Computed values

Task: estimate the DFT-r2SCAN result for an O atom (bonded to 4 In; 3.41 Å from the defect) at an O vacancy holding two H (charge 0; as two H on metals; the missing O was bonded to 4 In; nearest metals In at 1.9 Å, In at 2.1 Å, In at 2.4 Å, In at 2.6 Å and In at 3.4 Å) in amorphous InZnO_x (In/Zn = 2/1) (remark: such values missed their lab check; a learned potential made the glass).
Answer: quadrupole coupling C_Q of ¹⁷O -2.07 MHz and field-gradient asymmetry η 0.71

Q: What does B3LYP-D4/C-PCM give for the first intermediate of Si–O bond scission in Si(OH)F2-OSiH3 (SiO2 cluster model) by HF in water (1 further explicit water, etchant at 1 mol/L, associative path; at this point: adduct)?
A: The Si-O distance (bond to the leaving group) is 1.709 Å.

Task: estimate the DFT-r2SCAN result for ruthenium substituting for tungsten at the (211) twin boundary in C11b WSi2 (one impurity atom per 0.85 nm²) (remark: not checked against measurements).
Answer: Rice-Wang change in the work of separation per solute atom (negative if embrittling) (solute at its most stable site on either fracture surface) -1.18 eV, change in the work of separation per area (solute at its most stable site on either fracture surface) -0.22 J/m² and free-surface segregation energy from a substitutional site in bulk WSi2 (negative if bound) (solute at its most stable site on either fracture surface) -1.92 eV

Q: What does PBEsol on r2SCAN geometries give for Rh migration by the vacancy mechanism in CoSi2 (Fm-3m) (starting from Rh on Si's site and a vacancy of Si, whose lowest pair has Rh moved to Co's site, rich limits set by the pure elements or spontaneous vacancies, ignoring other compounds) (remark: the same calculation in r2SCAN missed its lab check; an upper bound; a lower path may be missing; diffusion in real samples may be far faster)?
A: The activation energy of diffusion with equilibrium vacancies (Co-rich) is 3.03 eV and the activation energy of diffusion with equilibrium vacancies (Si-rich) is 3.90 eV.

Q: What does harmonic transition-state theory on r2SCAN+rVV10//rev-vdW-DF2 give for the reaction Al(CH3)2Cl* → Al(CH3)Cl* + CH3* on Al/Ni-terminated NiAl(110) precovered with 3.0 Me-amd per nm² (1.64 nm² cell, Me-amd: N,N'-dimethylacetamidinate) (remark: the same calculation in rev-vdW-DF2 missed its lab check on clean surfaces' barriers; any barrier to entering the layer is left out; may be too fast, as any rise to the separated fragments isn't counted)?
A: The log10 of the reaction probability per collision from the gas (300 °C, if the layer doesn't block it) is -5.5.

Q: What does ωB97X-D3(BJ) give for the gas-phase protolysis Mo(NH2)F5 + NH3 → Mo(NH2)2F4 + HF?
A: The Mo-N distance (new bond in the first product) is 1.92 Å, the Mo-N Mayer bond order (new bond in the first product) is 1.33, the Hirshfeld charge on the Mo in the first product is 1.01 e, the H-F distance (new bond in the second product) is 0.93 Å and the H-F Mayer bond order (new bond in the second product) is 0.97.

Q: What does r2SCAN+rVV10 give for a vacuum-separated Hf0.5Zr0.5O2 (001) slab containing 6 cation planes and constructed from the tetragonal structure (space group P42/nmc) (indexed with a = 3.6 Å, b = 3.6 Å, c = 5.2 Å, alternating Hf/Zr layers, coverage of 4 H2O per 26 Å² surface cell on each side) (remark: not checked against measurements; it may have no barrier to the lower form; only metastable)?
A: The energy relative to the bulk monoclinic (P21/c) phase and free H2O at 0 K is -145.8 meV per cation and the energy above the lowest structure found for this film is 91 meV per cation.

Task: estimate the DFT-HSE06 result for Mg on Hf's site next to a vacancy of O in monoclinic HfO2 (P21/c) (on the O site with 3 Hf neighbours at a mean 2.08 Å, net spin 1 μB at charge -1 and 0 μB at charge -2, in a metastable form at charge -2).
Answer: transition level above valence band (-1/-2) 5.09 eV and transition level below conduction band (-1/-2) 0.63 eV

Q: What does LAK on r2SCAN geometries give for an In atom (bonded to 5 O and 1 H; to 6 O without the defect; 2.22 Å from the defect) at an O vacancy holding two H (charge +2; as one H on metal and a hydroxyl; the missing O was bonded to 2 In and 1 Ga; nearest metals Ga at 1.8 Å, In at 2.3 Å, In at 2.9 Å, In at 3.7 Å and Ga at 3.7 Å) in amorphous In-Ga oxide (In:Ga = 1:1) (remark: such values missed their lab check, which had only other elements; a learned potential made the glass)?
A: The quadrupole coupling C_Q of ¹¹⁵In is -295 MHz.

Q: What does rev-vdW-DF2 give for TaCl(ads) → Ta(ads) + Cl(ads) on Al3Ta(110) (Al termination) with 17.2 Al nm⁻² preadsorbed (supercell area of 1.4 nm²) (remark: this method missed its lab check on clean surfaces' barriers; a lower path, on which other bonds change too, may exist)?
A: The energy of the transition state less that on the clean surface, both relative to the gas is 0.12 eV.

Q: What does DFT-HSE06 give for a complex of a sulfur substitutional and an oxygen interstitial defect (S_Si–O_i) in diamond cubic Si (most favourable atomic arrangement for each defect charge)?
A: The transition level above valence band (+2/+1) is 0.47 eV, the pressure coefficient of the transition level's height above the valence band (+2/+1) is 14 meV/GPa and the pressure coefficient of the transition level's depth below the conduction band (+2/+1) is -32 meV/GPa.

Q: What does HSE06 on r2SCAN geometries give for a Zn atom (bonded to 4 O; 1.84 Å from the defect) at an O vacancy (charge +2; the missing O was bonded to 1 Ga and 2 Zn; nearest metals Zn at 1.8 Å, Ga at 1.9 Å, Zn at 2.2 Å, Ga at 3.1 Å and Zn at 3.4 Å) in amorphous Ga-Zn oxide (Ga:Zn = 1:2) (remark: such values missed their lab check; a learned potential made the glass; includes a lasting rearrangement of the glass)?
A: The quadrupole coupling C_Q of ⁶⁷Zn is 14.0 MHz.